* aluminium arsenide (F-43m), Si_As at the Al core of the 30° Shockley partial dislocation, Burgers vector 1/6⟨112⟩, line along ⟨110⟩, glide plane (111), core structure: glide set, with its core atoms paired along the line, one defect per 16.1 Å of line: HSE06 on r²SCAN geometries (remark: not checked against measurements; includes the potential of a charged line, which depends on the cell) Fermi level above the bulk VBM at which the defect at the core changes between charge states +1 and -1 1.23 eV
* GaN (P63mc), Y on Ga's site at the threading edge (a-type) dislocation, Burgers vector 1/3⟨11-20⟩, line along [0001], glide plane (1-100), core structure: 5/7 ring, one defect per 10.4 Å of line: r²SCAN (remark: not checked against measurements) Fermi level above the bulk VBM at which the defect at the core changes between charge states 0 and -1 1.60 eV
* GaAs (F-43m), interstitial Li at the Ga core of the perfect 60° dislocation, Burgers vector 1/2⟨110⟩, line along ⟨110⟩, glide plane (111), core structure: glide set, with a 5/7 ring and a single period, one defect per 16.0 Å of line: HSE06 on r²SCAN geometries (remark: not checked against measurements; includes the potential of a charged line, which depends on the cell) Fermi level above the bulk VBM at which the defect at the core changes between charge states +1 and -1 0.81 eV
* carborundum (P63mc), interstitial C atom at the Si-type core of the Frank partial of vacancy character, 4H polytype, Burgers vector 1/4[0001], line along ⟨11-20⟩, fault plane (0001), lowest core structure found, one defect per 12.3 Å of line: HSE06 on r²SCAN geometries (remark: not checked against measurements) bulk defect level (0/-1) above Ev 2.53 eV, bulk defect level (-1/-2) above Ev 2.74 eV
* gallium monophosphide (F-43m), Ga-site As impurity at the Lomer edge dislocation with P core, Burgers vector 1/2⟨110⟩, line along ⟨110⟩, glide plane (001), core structure: 5/7 ring, one defect per 15.4 Å of line: r²SCAN (remark: not checked against measurements; the crystal between the cell's cores is strongly sheared) Fermi level above the bulk VBM at which the defect at the core changes between charge states 0 and -1 1.04 eV, bulk defect level (+2/+1) above Ev 0.43 eV, bulk defect level (+1/0) above Ev 0.87 eV
* zinc monosulfide (F-43m), substitutional Cu on the Zn site at the Zn-core 30° Shockley partial, Burgers vector 1/6⟨112⟩, line along ⟨110⟩, glide plane (111), core structure: glide set, unreconstructed, one defect per 15.2 Å of line: r²SCAN (remark: not checked against measurements) bulk defect level (0/-1) above Ev 0.71 eV
* Si (Fd-3m), interstitial Zn at the Frank partial of vacancy type, Burgers vector 1/3⟨111⟩, line along ⟨110⟩, fault plane (111), core structure: 5/7 ring, with every atom fourfold, one defect per 15.4 Å of line: r²SCAN (remark: not checked against measurements) bulk defect level (+2/+1) above Ev 0.03 eV, bulk defect level (+1/0) above Ev 0.40 eV